Simulation summary

Task: estimate the r2SCAN meta-GGA result for Ga₄Cu₂Ca₃ [C2/m].
Answer: plasma energy 3.88 eV, rms band velocity at the Fermi level 5.33 ×10⁵ m/s, ρ0 × λ 19.1 ×10⁻¹⁶ Ω m², smallest intraband plasma frequency 2.82 eV, maximum plasma frequency 4.54 eV and resistivity scaling figure of merit ρλ for the best axis 13.8 ×10⁻¹⁶ Ω m²

Q: What does r2SCAN meta-GGA give for GaIn₂Ag₂ [C2/m]?
A: The plasma energy is 7.17 eV, the rms band velocity at the Fermi level is 11.3 ×10⁵ m/s, the ρ0 × λ is 11.5 ×10⁻¹⁶ Ω m², the smallest intraband plasma frequency is 6.78 eV, the maximum plasma frequency is 7.57 eV and the resistivity scaling figure of merit ρλ for the best axis is 10.8 ×10⁻¹⁶ Ω m².

Q: What does r2SCAN meta-GGA give for MnNi4Cu [P21/m]?
A: The plasma energy is 5.34 eV, the rms band velocity at the Fermi level is 4.21 ×10⁵ m/s, the ρ0 × λ is 9.77 ×10⁻¹⁶ Ω m², the smallest intraband plasma frequency is 5.08 eV, the maximum plasma frequency is 5.53 eV and the resistivity scaling figure of merit ρλ for the best axis is 8.63 ×10⁻¹⁶ Ω m².

Q: What does r2SCAN meta-GGA give for IrRhBaB₂ [I4̄m2]?
A: The plasma energy is 2.74 eV, the rms band velocity at the Fermi level is 4.76 ×10⁵ m/s, the ρ0 × λ is 33.7 ×10⁻¹⁶ Ω m², the smallest intraband plasma frequency is 2.25 eV, the maximum plasma frequency is 2.95 eV and the resistivity scaling figure of merit ρλ for the best axis is 28.9 ×10⁻¹⁶ Ω m².

Task: estimate the r2SCAN meta-GGA result for Mo₂V₆Ti [C2/m].
Answer: plasma energy 4.05 eV, rms band velocity at the Fermi level 2.72 ×10⁵ m/s, ρ0 × λ 8.76 ×10⁻¹⁶ Ω m², smallest intraband plasma frequency 2.86 eV, maximum plasma frequency 5.57 eV and resistivity scaling figure of merit ρλ for the best axis 4.78 ×10⁻¹⁶ Ω m²

Task: estimate the r2SCAN meta-GGA result for Pd₂Rh₃Mo₃ [Immm].
Answer: plasma energy 5.15 eV, rms band velocity at the Fermi level 4.19 ×10⁵ m/s, ρ0 × λ 8.55 ×10⁻¹⁶ Ω m², smallest intraband plasma frequency 3.85 eV, maximum plasma frequency 5.69 eV and resistivity scaling figure of merit ρλ for the best axis 6.90 ×10⁻¹⁶ Ω m²

Task: estimate the r2SCAN meta-GGA result for IrRh₂RuLa₆ [R3].
Answer: plasma energy 2.63 eV, rms band velocity at the Fermi level 4.01 ×10⁵ m/s, ρ0 × λ 29.8 ×10⁻¹⁶ Ω m², smallest intraband plasma frequency 2.49 eV, maximum plasma frequency 2.89 eV and resistivity scaling figure of merit ρλ for the best axis 25.8 ×10⁻¹⁶ Ω m²

Task: estimate the r2SCAN meta-GGA result for Al₂Zn₃Ba [Cmcm].
Answer: plasma energy 3.52 eV, rms band velocity at the Fermi level 5.98 ×10⁵ m/s, ρ0 × λ 25.2 ×10⁻¹⁶ Ω m², smallest intraband plasma frequency 3.14 eV, maximum plasma frequency 4.11 eV and resistivity scaling figure of merit ρλ for the best axis 19.2 ×10⁻¹⁶ Ω m²

Q: What does r2SCAN meta-GGA give for Co₅Mn [Cmmm]?
A: The plasma energy is 6.21 eV, the rms band velocity at the Fermi level is 4.66 ×10⁵ m/s, the ρ0 × λ is 7.77 ×10⁻¹⁶ Ω m², the smallest intraband plasma frequency is 5.86 eV, the maximum plasma frequency is 6.52 eV and the resistivity scaling figure of merit ρλ for the best axis is 6.74 ×10⁻¹⁶ Ω m².

Q: What does r2SCAN meta-GGA give for GaCrCo₂ Heusler alloy?
A: The plasma energy is 2.95 eV, the rms band velocity at the Fermi level is 2.78 ×10⁵ m/s, the ρ0 × λ is 16.4 ×10⁻¹⁶ Ω m² and the degree of transport spin polarisation is 71 %.

Q: What does r2SCAN meta-GGA give for Al₃RuLa₂ [P6₃/mmc]?
A: The plasma energy is 2.76 eV, the rms band velocity at the Fermi level is 4.59 ×10⁵ m/s, the ρ0 × λ is 32.7 ×10⁻¹⁶ Ω m², the smallest intraband plasma frequency is 2.19 eV, the maximum plasma frequency is 3.00 eV and the resistivity scaling figure of merit ρλ for the best axis is 29.8 ×10⁻¹⁶ Ω m².

Q: What does r2SCAN meta-GGA give for Ca2ZnIn [Fm-3m]?
A: The plasma energy is 5.48 eV, the rms band velocity at the Fermi level is 8.22 ×10⁵ m/s and the ρ0 × λ is 14.3 ×10⁻¹⁶ Ω m².